6.5 H atoms nm⁻² on initially bare Si0.5Ge0.5(100) with p(2×2) buckled dimers, 1.23 nm² cell | r2SCAN+rVV10 (remark: from a provisional projection; one random arrangement of the alloy) | mean ICOHP of the intact back bonds to Ge, Si before the modification (surface Ge bonded to 1 H of the added atoms): -4.74 eV | mean ICOHP of the intact back bonds to Ge, Si after the modification (surface Ge bonded to 1 H of the added atoms): -5.16 eV